Relaxed structures from a DFT study of As on Si's site near the interface of SiO2 on Si(001) (model 3)

They can include metastable forms and reference structures, such as a clean host or a free molecule. Learned potentials proposed many of the starting structures, and made any amorphous part.

A periodic cell (AsH6O69Si132, charge -1), relaxed in r2SCAN:
208
Lattice="10.8886 0 0 0 10.8886 0 0.5359 0.1607 30.0152" pbc="T T T"
O 7.987 3.116 0.008
O 2.698 8.328 0.121
Si 6.614 2.286 0.353
Si 3.925 9.362 0.529
Si 1.551 7.26 0.607
Si 1.261 1.351 0.67
Si 9.242 3.931 0.738
Si 7.36 7.549 0.719
Si 9.041 9.177 0.728
Si 4.296 4.608 0.796
O 7.116 0.848 0.923
Si 2.849 0.139 1.884
Si 5.515 8.31 1.923
Si 8.106 0.022 1.972
Si 10.79 2.706 2.019
Si 2.686 5.731 1.988
Si 8.236 5.657 1.952
Si 10.881 8.351 1.96
Si 5.458 3.138 2.15
Si 1.361 4.174 3.246
Si 4.155 1.517 3.295
Si 1.425 9.699 3.284
Si 9.474 1.376 3.38
Si 6.951 4.339 3.435
Si 9.649 6.893 3.357
Si 4.172 6.959 3.351
Si 6.774 9.633 3.397
Si 2.743 2.835 4.641
Si 10.917 0.073 4.701
Si 5.47 0.158 4.722
Si 8.216 2.836 4.727
Si 0.084 5.524 4.705
Si 2.778 8.323 4.667
Si 8.214 8.255 4.677
Si 5.495 5.596 4.755
Si 1.394 1.463 6.033
Si 4.13 4.172 6.038
Si 1.46 6.9 6.033
Si 6.863 1.474 6.084
Si 9.613 4.161 6.073
Si 6.87 6.933 6.098
Si 9.579 9.588 6.061
Si 4.118 9.657 6.066
Si 2.749 0.103 7.413
Si 8.23 0.082 7.419
Si 5.488 2.818 7.417
Si 10.955 2.798 7.438
Si 2.799 5.536 7.417
Si 8.232 5.518 7.412
Si 10.956 8.223 7.397
Si 5.496 8.292 7.432
Si 9.59 1.426 8.802
Si 4.131 1.451 8.763
Si 1.448 4.152 8.778
Si 6.875 4.155 8.779
Si 4.162 6.889 8.794
Si 9.611 6.857 8.766
Si 1.411 9.591 8.766
Si 6.864 9.627 8.797
Si 5.483 0.108 10.132
Si 2.807 2.795 10.15
Si 5.532 5.509 10.145
Si 10.964 5.486 10.127
Si 2.776 8.244 10.141
Si 8.231 8.212 10.1
Si 10.952 10.93 10.148
Si 8.219 2.785 10.161
Si 1.461 1.394 11.486
Si 6.828 1.441 11.53
Si 4.195 4.132 11.518
Si 9.62 4.128 11.509
Si 1.448 6.82 11.488
Si 6.913 6.851 11.5
Si 9.576 9.54 11.479
Si 4.137 9.627 11.49
Si 10.996 2.737 12.829
Si 10.916 8.126 12.814
Si 5.526 8.247 12.776
Si 8.171 10.883 12.801
Si 2.851 5.489 12.861
Si 8.267 5.478 12.889
Si 2.795 10.956 12.916
Si 5.507 2.798 12.971
Si 9.566 1.339 14.078
Si 1.393 9.468 14.118
Si 1.515 4.068 14.184
Si 4.236 6.912 14.171
Si 6.836 9.537 14.218
Si 6.928 4.17 14.32
Si 9.622 6.801 14.294
Si 4.151 1.41 14.365
Si 10.837 10.751 15.399
Si 8.32 2.685 15.539
Si 2.79 8.197 15.499
Si 11.053 5.383 15.552
Si 5.703 5.752 15.611
Si 8.203 8.187 15.592
Si 2.989 2.976 15.722
Si 5.522 10.878 15.66
O 1.006 0.8 16.232
Si 10.081 3.634 16.764
Si 4.168 4.615 16.836
Si 1.759 6.558 16.818
Si 7.201 1.121 16.899
Si 3.989 9.591 16.935
Si 9.335 9.73 16.873
O 2.293 2.618 17.221
Si 6.871 7.1 17.187
Si 0.784 2.008 17.286
O 2.973 5.609 17.387
O 8.3 10.896 17.415
H 3.088 10.527 17.665
O 4.928 3.963 18.123
H 9.741 4.022 18.143
O 1.04 7.222 18.113
O 6.624 1.906 18.209
O 9.926 8.968 18.205
Si 5.396 8.477 18.418
O 11.195 1.354 18.684
O 7.511 4.35 18.702
Si 6.236 3.346 18.835
O 9.532 6.374 18.803
Si 10.571 7.627 18.869
Si 7.963 5.908 18.958
O 6.035 9.748 19.267
O 4.872 7.427 19.583
Si 10.959 1.181 20.268
O 5.836 3.117 20.372
O 11.023 7.997 20.373
O 7.694 6.103 20.545
O 9.378 1.108 20.669
O 0.717 10.638 20.698
O 4.754 0.729 20.777
Si 5.714 10.323 20.757
O 0.735 2.46 20.97
O 3.324 2.85 21.175
Si 4.706 7.562 21.201
Si 4.811 2.267 21.292
Si 10.963 9.288 21.341
O 7.094 10.793 21.428
O 3.214 7.07 21.567
O 4.974 9.124 21.57
O 9.389 9.552 21.621
O 1.69 4.836 21.674
Si 8.652 10.987 21.727
Si 1.881 3.214 21.814
Si 7.182 5.93 22.069
O 5.735 6.657 22.059
Si 2.528 5.946 22.507
O 7.077 4.401 22.602
O 0.866 8.99 22.7
O 5.382 2.386 22.805
O 8.221 6.67 23.046
O 8.834 0.64 23.222
O 1.701 2.688 23.327
O 3.675 5.115 23.287
Si 6.377 3.363 23.643
O 1.635 6.67 23.628
Si 0.854 8.034 23.999
H 2.168 3.113 24.055
O 10.259 7.612 24.395
O 7.419 2.443 24.462
Si 8.778 7.031 24.516
Si 8.29 1.091 24.669
O 5.565 4.215 24.754
Si 4.158 5 24.826
O 7.879 8.205 25.115
O 1.527 8.825 25.21
O 7.391 10.797 25.336
O 8.787 5.697 25.448
O 9.623 1.445 25.519
O 3.01 4.088 25.535
O 4.298 6.469 25.46
O 5.481 8.87 25.746
Si 7.048 9.311 25.937
H 3.044 10.652 26.052
O 1.079 2.546 26.436
Si 4.664 7.675 26.494
Si 2.28 9.479 26.483
Si 10.381 2.215 26.721
Si 2.372 3.431 26.878
Si 9.131 5.172 26.946
O 9.555 3.596 26.97
O 3.288 8.325 27.052
O 10.441 6.003 27.471
O 7.406 9.15 27.49
O 3.594 2.554 27.561
O 5.43 4.383 27.582
O 1.169 9.959 27.565
O 5.572 6.993 27.653
O 1.857 4.641 27.819
O 7.811 5.44 27.859
O 10.395 1.173 27.966
Si 6.241 5.642 28.233
Si 4.819 3.163 28.468
Si 0.692 5.519 28.535
Si 11.09 10.732 28.604
As 7.065 10.181 28.952
O 6.111 2.329 29.061
O 9.969 9.707 29.162
O 5.203 9.999 29.173
O 1.399 6.761 29.279
H 7.773 7.28 29.329
H 2.291 2.386 29.618
O 10.79 4.582 29.572
O 4.052 3.782 29.756
O 5.939 5.569 29.846
O 1.005 0.286 29.927

A periodic cell (AsH6O69Si132, charge +1), relaxed in HSE06:
208
Lattice="10.8886 0 0 0 10.8886 0 0.5359 0.1607 30.0152" pbc="T T T"
O 2.591 8.216 0.162
O 8.304 2.684 0.291
Si 4.415 4.121 0.59
Si 1.226 1.393 0.706
Si 1.519 7.015 0.659
Si 7.216 1.545 0.767
Si 9.428 3.744 0.846
Si 7.598 7.305 0.795
Si 9.179 9.109 0.754
Si 3.477 9.393 0.754
O 5.002 9.017 0.943
Si 2.828 5.39 1.841
Si 5.673 2.787 2.041
Si 8.385 5.472 2.023
Si 0.052 8.184 2.04
Si 2.678 0.201 2.087
Si 5.826 8.077 2.081
Si 8.289 10.829 2.096
Si 10.907 2.636 2.222
Si 1.514 4.077 3.341
Si 4.247 6.736 3.263
Si 4.279 1.402 3.361
Si 6.992 4.143 3.417
Si 1.439 9.524 3.396
Si 9.62 1.243 3.529
Si 9.724 6.761 3.457
Si 6.939 9.543 3.51
Si 2.873 2.731 4.721
Si 5.578 5.454 4.743
Si 2.895 8.142 4.652
Si 8.3 2.721 4.778
Si 0.202 5.412 4.776
Si 8.332 8.139 4.785
Si 0.142 10.847 4.846
Si 5.561 10.91 4.79
Si 1.518 1.367 6.111
Si 6.932 1.385 6.136
Si 4.231 4.087 6.101
Si 9.696 4.058 6.115
Si 1.555 6.807 6.087
Si 6.937 6.804 6.121
Si 4.196 9.511 6.085
Si 9.671 9.483 6.169
Si 8.317 5.424 7.447
Si 0.152 2.707 7.482
Si 5.582 2.741 7.476
Si 2.887 5.451 7.469
Si 0.174 8.133 7.469
Si 5.573 8.177 7.461
Si 2.854 10.876 7.455
Si 8.303 10.893 7.476
Si 4.214 1.367 8.794
Si 9.668 1.355 8.848
Si 1.52 4.076 8.816
Si 6.963 4.085 8.83
Si 4.237 6.815 8.845
Si 9.687 6.774 8.803
Si 1.5 9.519 8.825
Si 6.926 9.543 8.824
Si 8.306 8.145 10.123
Si 2.886 2.723 10.174
Si 8.306 2.725 10.205
Si 11.041 5.418 10.165
Si 5.615 5.45 10.184
Si 2.861 8.18 10.194
Si 5.56 10.927 10.163
Si 11.033 10.87 10.187
Si 1.531 1.352 11.52
Si 4.259 4.085 11.536
Si 1.512 6.769 11.523
Si 6.979 6.812 11.536
Si 9.637 9.49 11.493
Si 4.206 9.587 11.531
Si 6.889 1.394 11.551
Si 9.69 4.086 11.55
Si 10.969 8.086 12.829
Si 5.595 8.22 12.813
Si 8.226 10.836 12.804
Si 11.072 2.707 12.857
Si 2.922 5.448 12.887
Si 8.335 5.453 12.919
Si 2.864 10.924 12.947
Si 5.576 2.775 12.983
Si 9.609 1.313 14.054
Si 1.441 9.436 14.122
Si 1.573 4.056 14.217
Si 4.291 6.891 14.196
Si 6.897 9.524 14.248
Si 6.978 4.163 14.336
Si 9.67 6.794 14.326
Si 4.214 1.413 14.373
Si 10.891 10.754 15.373
Si 8.391 2.678 15.51
Si 2.826 8.175 15.508
Si 11.115 5.395 15.571
Si 5.774 5.765 15.642
Si 8.263 8.192 15.634
Si 3.055 2.977 15.743
Si 5.595 10.906 15.66
O 1.067 0.884 16.087
Si 10.121 3.652 16.755
Si 7.277 1.158 16.905
Si 4.224 4.634 16.851
Si 1.798 6.565 16.878
Si 4.012 9.639 16.867
Si 9.406 9.76 16.885
Si 0.832 2.016 17.22
O 2.346 2.607 17.226
Si 6.912 7.138 17.247
O 3.02 5.612 17.404
O 8.354 10.913 17.407
H 3.1 10.574 17.579
O 5.026 4.014 18.12
H 9.708 4.043 18.114
O 6.76 2.011 18.194
O 1.072 7.209 18.182
O 10 8.996 18.204
Si 5.375 8.55 18.371
O 11.206 1.243 18.54
Si 6.318 3.413 18.865
O 7.561 4.462 18.887
O 9.56 6.449 18.936
Si 10.62 7.684 18.934
Si 7.988 6.025 19.112
O 5.981 9.83 19.221
O 4.756 7.537 19.513
Si 10.921 1.251 20.124
O 5.847 3.126 20.365
O 11.044 8.141 20.425
O 9.331 1.187 20.473
O 4.666 0.799 20.741
O 0.665 2.612 20.684
O 7.712 6.325 20.696
Si 5.65 10.412 20.701
O 0.7 10.786 20.727
O 3.259 2.967 20.997
Si 4.557 7.688 21.118
Si 4.719 2.347 21.21
O 7.039 10.897 21.34
O 1.607 4.968 21.409
Si 10.93 9.451 21.365
O 3.036 7.278 21.474
O 4.916 9.218 21.521
Si 8.595 0.262 21.59
Si 1.791 3.349 21.562
O 9.352 9.723 21.615
O 5.52 6.71 21.958
Si 7.008 6.127 22.144
Si 2.33 6.093 22.313
O 6.962 4.577 22.622
O 5.209 2.529 22.745
O 0.771 9.183 22.773
O 8.748 0.981 23.02
O 1.55 2.829 23.069
O 3.475 5.302 23.138
O 7.729 6.973 23.325
O 1.325 6.712 23.408
Si 6.192 3.512 23.574
H 1.998 3.259 23.8
Si 0.655 8.077 23.933
O 10.019 7.764 24.274
O 7.214 2.589 24.414
Si 8.09 1.234 24.459
O 5.321 4.35 24.655
Si 3.923 5.143 24.665
Si 8.572 7.235 24.673
O 7.179 10.832 24.873
O 2.732 4.248 25.322
O 1.367 8.622 25.264
O 4.078 6.584 25.375
O 9.316 1.448 25.491
O 8.698 5.839 25.503
O 7.921 8.383 25.626
O 5.416 8.896 25.703
H 2.803 10.642 25.797
Si 6.878 9.594 25.869
O 0.74 2.707 26.168
Si 4.543 7.723 26.417
Si 2.132 9.479 26.386
Si 10.127 2.25 26.617
Si 2.016 3.588 26.604
O 9.315 3.617 26.958
Si 8.921 5.192 26.963
O 3.252 8.478 27.049
O 3.115 2.648 27.335
O 5.161 4.346 27.381
O 6.964 10.23 27.384
O 5.545 1.678 27.533
O 1.093 10.005 27.515
O 1.597 4.785 27.597
O 5.412 6.977 27.579
O 10.128 6.008 27.705
O 7.554 5.381 27.801
O 10.314 1.204 27.853
Si 4.59 2.932 27.923
Si 5.987 5.553 28.093
As 5.932 0.231 28.487
Si 11.033 10.811 28.537
Si 0.51 5.482 28.552
O 9.99 9.765 29.215
O 1.264 6.675 29.341
O 7.217 0.946 29.434
H 7.711 7.243 29.413
O 4.5 3.107 29.538
O 10.87 4.381 29.6
O 5.747 5.406 29.701
O 1.021 0.438 29.798
H 2.449 2.5 29.844

A periodic cell (AsH6O69Si132, charge +1), relaxed in HSE06:
208
Lattice="10.8886 0 0 0 10.8886 0 0.5359 0.1607 30.0152" pbc="T T T"
O 2.814 8.178 0.199
O 8.326 2.746 0.258
Si 2.069 0.967 0.367
Si 7.173 1.64 0.684
Si 1.595 7.169 0.675
Si 7.535 7.434 0.745
Si 4.051 9.162 0.687
Si 9.459 3.819 0.764
Si 4.138 4.483 0.831
Si 9.177 9.233 0.765
H 1.181 2.215 1.112
Si 5.519 2.845 1.905
Si 8.362 5.559 1.935
Si 5.687 8.17 2.017
Si 0.056 8.287 2.02
Si 8.247 0.065 2.068
Si 3 10.746 2.121
Si 0.1 2.82 2.213
Si 2.775 5.723 2.167
Si 4.274 1.431 3.348
Si 6.931 4.192 3.287
Si 9.711 1.294 3.436
Si 9.715 6.819 3.397
Si 1.454 9.56 3.424
Si 6.883 9.622 3.434
Si 1.536 4.194 3.454
Si 4.295 6.918 3.469
Si 2.889 2.758 4.734
Si 8.326 2.808 4.656
Si 8.3 8.205 4.711
Si 5.575 0.095 4.791
Si 0.149 5.504 4.813
Si 5.61 5.478 4.761
Si 2.888 8.258 4.775
Si 0.164 10.901 4.833
Si 1.516 1.419 6.123
Si 6.993 1.442 6.081
Si 4.252 4.114 6.105
Si 9.658 4.117 6.104
Si 1.552 6.857 6.126
Si 6.958 6.858 6.109
Si 9.659 9.529 6.122
Si 4.209 9.623 6.143
Si 8.317 0.045 7.454
Si 2.852 0.065 7.498
Si 0.134 2.758 7.468
Si 5.622 2.772 7.455
Si 2.894 5.476 7.473
Si 8.31 5.481 7.459
Si 0.154 8.189 7.466
Si 5.58 8.221 7.457
Si 4.241 1.422 8.805
Si 9.672 1.388 8.841
Si 1.518 4.107 8.813
Si 6.965 4.124 8.832
Si 4.242 6.849 8.839
Si 9.693 6.816 8.811
Si 1.495 9.559 8.828
Si 6.938 9.583 8.814
Si 8.306 8.18 10.125
Si 5.566 0.062 10.164
Si 2.892 2.761 10.175
Si 8.305 2.751 10.202
Si 11.045 5.449 10.165
Si 5.609 5.478 10.186
Si 2.856 8.205 10.188
Si 11.031 10.904 10.191
Si 1.541 1.373 11.517
Si 4.258 4.114 11.547
Si 9.695 4.105 11.546
Si 1.519 6.788 11.527
Si 6.981 6.834 11.532
Si 9.641 9.514 11.498
Si 4.208 9.605 11.526
Si 6.892 1.414 11.555
Si 10.973 8.1 12.829
Si 5.59 8.229 12.81
Si 8.226 10.851 12.811
Si 11.074 2.72 12.855
Si 2.919 5.464 12.901
Si 8.333 5.463 12.913
Si 2.864 10.937 12.946
Si 5.568 2.784 12.987
Si 9.616 1.321 14.061
Si 1.448 9.444 14.124
Si 1.575 4.054 14.224
Si 4.294 6.9 14.204
Si 6.897 9.523 14.246
Si 6.979 4.166 14.333
Si 9.676 6.795 14.319
Si 4.208 1.416 14.382
Si 10.887 10.746 15.378
Si 8.386 2.678 15.514
Si 2.829 8.181 15.516
Si 11.11 5.386 15.57
Si 5.766 5.749 15.643
Si 8.26 8.177 15.625
Si 5.589 10.897 15.657
Si 3.034 2.961 15.769
O 1.059 0.861 16.119
Si 10.116 3.644 16.763
Si 7.271 1.143 16.897
Si 4.214 4.618 16.86
Si 1.796 6.557 16.867
Si 4.025 9.627 16.885
Si 9.397 9.742 16.881
Si 0.805 1.991 17.249
Si 6.925 7.105 17.241
O 2.319 2.592 17.253
O 3.018 5.608 17.404
O 8.349 10.899 17.402
H 3.125 10.56 17.616
O 5.012 3.999 18.133
H 9.709 4.038 18.121
O 6.735 1.978 18.189
O 1.061 7.195 18.167
O 9.979 8.967 18.202
Si 5.41 8.52 18.363
O 11.141 1.206 18.554
Si 6.3 3.377 18.867
O 7.551 4.415 18.879
O 9.55 6.408 18.921
Si 10.603 7.648 18.916
Si 7.984 5.974 19.116
O 6.019 9.786 19.235
O 4.821 7.479 19.495
Si 10.877 1.185 20.145
O 5.835 3.079 20.369
O 11.023 8.076 20.413
O 9.3 1.128 20.561
O 4.665 0.742 20.727
O 0.629 2.545 20.691
O 7.735 6.226 20.716
Si 5.649 10.357 20.71
O 0.662 10.716 20.733
O 3.236 2.885 20.941
Si 4.591 7.621 21.094
Si 4.699 2.289 21.194
O 1.601 4.886 21.37
O 3.072 7.172 21.402
Si 10.903 9.371 21.365
O 7.014 10.836 21.402
Si 1.783 3.269 21.537
O 4.896 9.159 21.508
O 9.325 9.633 21.629
Si 8.572 0.172 21.66
O 5.555 6.671 21.965
Si 2.384 5.988 22.247
Si 7.019 6.032 22.159
O 6.922 4.485 22.646
O 5.145 2.475 22.744
O 0.746 9.07 22.763
O 1.569 2.741 23.044
O 3.537 5.155 23.032
O 8.719 0.81 23.133
O 1.446 6.616 23.386
O 7.756 6.833 23.359
Si 6.143 3.423 23.595
H 2.039 3.147 23.773
Si 0.697 7.939 23.903
O 10.098 7.484 24.245
O 7.135 2.461 24.423
Si 8.026 1.123 24.543
Si 3.922 5.087 24.585
O 5.298 4.259 24.71
Si 8.627 7.086 24.689
O 7.126 10.743 25.05
O 4.072 6.565 25.201
O 1.373 8.528 25.225
O 2.712 4.25 25.275
O 9.216 1.43 25.592
O 8.659 5.748 25.616
O 8.075 8.315 25.586
H 2.907 10.488 25.742
O 5.544 8.662 25.891
O 0.584 2.875 25.989
Si 6.982 9.419 25.989
Si 2.179 9.357 26.333
Si 4.522 7.521 26.425
Si 1.793 3.8 26.504
Si 10.093 2.284 26.622
O 3.239 8.316 27.014
O 9.279 3.599 27.109
Si 8.822 5.154 27.106
O 1.336 5.112 27.319
O 1.118 9.937 27.414
O 2.685 2.905 27.512
O 5.149 6.511 27.533
O 7.163 9.928 27.537
O 10.489 1.254 27.818
O 7.401 5.197 27.861
O 9.9 6.069 27.942
O 5.156 3.783 27.963
As 6.06 0.222 28.279
Si 5.86 5.258 28.263
Si 11.204 10.847 28.463
Si 3.806 3.147 28.615
Si 11.336 5.621 28.566
O 10.164 9.927 29.282
O 7.232 0.964 29.381
O 3.802 1.719 29.437
O 1.298 6.726 29.394
H 7.693 7.356 29.35
O 5.272 9.963 29.375
O 10.987 4.379 29.548
O 1.402 0.516 29.55
O 3.444 4.159 29.823
O 5.715 5.472 29.871

A periodic cell (AsH6O69Si132, net moment 1 μB), relaxed in HSE06:
208
Lattice="10.8886 0 0 0 10.8886 0 0.5359 0.1607 30.0152" pbc="T T T"
O 2.819 7.947 0.169
O 8.275 2.694 0.299
Si 4.163 8.855 0.377
Si 4.417 4.108 0.602
Si 1.254 1.425 0.748
Si 1.603 6.97 0.671
Si 7.201 1.538 0.774
Si 7.534 7.344 0.81
Si 9.187 9.108 0.77
Si 9.398 3.752 0.861
O 3.69 10.332 0.88
Si 2.801 5.319 1.885
Si 2.77 0.202 2.024
Si 8.358 5.502 2.014
Si 5.658 8.055 2.024
Si 0.111 8.198 2.008
Si 5.663 2.778 2.064
Si 8.27 10.825 2.1
Si 10.868 2.63 2.24
Si 4.211 6.681 3.299
Si 1.491 9.574 3.343
Si 4.219 1.447 3.395
Si 1.468 4.055 3.38
Si 6.986 4.151 3.415
Si 9.725 6.797 3.418
Si 6.829 9.547 3.426
Si 9.593 1.232 3.545
Si 2.873 8.143 4.636
Si 8.275 8.165 4.715
Si 5.526 0.043 4.773
Si 2.84 2.749 4.768
Si 8.283 2.724 4.782
Si 0.168 5.438 4.772
Si 5.56 5.431 4.761
Si 0.151 10.833 4.818
Si 1.491 1.359 6.119
Si 6.91 1.382 6.13
Si 4.21 4.09 6.13
Si 9.678 4.068 6.112
Si 1.535 6.82 6.08
Si 6.927 6.814 6.097
Si 4.18 9.511 6.07
Si 9.639 9.488 6.124
Si 8.298 5.435 7.438
Si 0.137 8.14 7.447
Si 5.563 8.184 7.445
Si 0.135 2.713 7.48
Si 5.563 2.731 7.482
Si 2.869 5.47 7.473
Si 2.838 10.87 7.451
Si 8.294 10.896 7.459
Si 4.196 1.359 8.796
Si 9.651 1.36 8.84
Si 1.508 4.082 8.812
Si 6.946 4.09 8.82
Si 4.226 6.829 8.839
Si 9.67 6.778 8.796
Si 1.473 9.519 8.811
Si 6.917 9.547 8.811
Si 8.293 8.151 10.116
Si 2.873 2.726 10.168
Si 8.291 2.732 10.196
Si 11.028 5.424 10.158
Si 5.601 5.457 10.175
Si 2.842 8.189 10.183
Si 5.551 10.926 10.158
Si 11.019 10.877 10.179
Si 1.519 1.356 11.513
Si 6.879 1.399 11.543
Si 4.249 4.089 11.529
Si 9.678 4.091 11.543
Si 1.502 6.774 11.515
Si 6.967 6.817 11.528
Si 9.626 9.495 11.486
Si 4.192 9.59 11.523
Si 11.062 2.713 12.85
Si 10.962 8.092 12.823
Si 5.583 8.224 12.805
Si 8.219 10.844 12.798
Si 2.913 5.455 12.879
Si 8.326 5.459 12.912
Si 2.855 10.931 12.94
Si 5.569 2.78 12.975
Si 9.603 1.318 14.051
Si 1.435 9.442 14.116
Si 1.565 4.063 14.208
Si 4.284 6.895 14.191
Si 6.888 9.529 14.24
Si 6.972 4.168 14.331
Si 9.665 6.798 14.319
Si 4.209 1.417 14.363
Si 10.888 10.761 15.368
Si 8.386 2.684 15.507
Si 2.822 8.181 15.504
Si 11.11 5.399 15.568
Si 5.772 5.773 15.637
Si 8.259 8.199 15.624
Si 3.056 2.988 15.726
Si 5.589 10.911 15.655
O 1.068 0.883 16.089
Si 10.121 3.652 16.752
Si 4.222 4.641 16.842
Si 7.273 1.162 16.899
Si 1.796 6.57 16.872
Si 4.011 9.642 16.866
Si 9.403 9.766 16.876
Si 0.842 2.023 17.214
O 2.353 2.618 17.212
Si 6.913 7.145 17.24
O 3.016 5.616 17.4
O 8.352 10.918 17.403
H 3.1 10.574 17.584
O 5.02 4.015 18.113
H 9.716 4.037 18.116
O 6.755 2.011 18.191
O 1.074 7.216 18.178
O 9.998 9.001 18.197
Si 5.382 8.557 18.367
O 0.356 1.26 18.55
Si 6.315 3.417 18.855
O 7.56 4.465 18.867
O 9.563 6.453 18.927
Si 10.62 7.691 18.927
Si 7.99 6.028 19.1
O 5.992 9.839 19.215
O 4.775 7.544 19.516
Si 10.945 1.259 20.129
O 9.348 1.19 20.443
O 5.851 3.139 20.359
O 11.043 8.149 20.418
O 4.678 0.809 20.732
O 0.678 2.616 20.715
O 7.722 6.315 20.687
Si 5.666 10.425 20.695
O 0.713 10.789 20.733
O 3.269 2.973 21.001
Si 4.581 7.697 21.121
Si 4.731 2.355 21.211
O 7.056 10.917 21.326
O 1.628 4.975 21.443
Si 10.937 9.454 21.367
O 3.064 7.277 21.477
O 4.933 9.232 21.518
Si 8.613 0.281 21.575
Si 1.809 3.355 21.587
O 9.36 9.736 21.611
O 5.551 6.732 21.964
Si 7.031 6.125 22.143
Si 2.37 6.099 22.338
O 6.965 4.576 22.616
O 5.225 2.528 22.743
O 0.777 9.179 22.77
O 8.788 1.027 22.985
O 1.585 2.83 23.093
O 3.519 5.31 23.153
O 7.778 6.956 23.313
O 1.383 6.732 23.437
Si 6.206 3.509 23.579
H 2.005 3.28 23.83
Si 0.687 8.089 23.951
O 10.059 7.732 24.279
Si 8.13 1.242 24.435
O 7.241 2.589 24.401
O 5.339 4.336 24.667
Si 3.956 5.156 24.69
Si 8.605 7.22 24.676
O 7.229 10.816 24.787
O 2.743 4.287 25.34
O 1.384 8.67 25.269
O 4.146 6.605 25.373
O 9.354 1.453 25.466
O 8.706 5.832 25.517
O 7.956 8.385 25.597
O 5.462 8.931 25.723
Si 6.938 9.618 25.841
H 2.829 10.666 25.834
O 0.769 2.708 26.162
Si 4.592 7.748 26.428
Si 2.157 9.498 26.415
Si 10.156 2.246 26.613
Si 2.044 3.586 26.619
O 9.333 3.609 26.948
Si 8.938 5.183 26.98
O 3.28 8.479 27.037
O 3.165 2.643 27.307
O 7.095 10.317 27.306
O 5.147 4.404 27.382
O 5.655 1.775 27.491
O 1.118 10.004 27.546
O 1.611 4.757 27.632
O 5.466 7.006 27.586
O 10.155 5.996 27.704
O 10.335 1.196 27.838
O 7.571 5.366 27.82
Si 4.634 2.957 27.909
Si 6.004 5.572 28.118
As 5.972 0.248 28.404
Si 0.523 5.466 28.582
Si 11.06 10.826 28.568
O 10.006 9.785 29.235
O 1.282 6.644 29.373
H 7.736 7.266 29.404
O 7.212 0.914 29.455
O 4.521 3.114 29.523
O 10.843 4.367 29.606
O 5.744 5.416 29.72
O 1.038 0.489 29.808
H 2.386 2.6 29.884
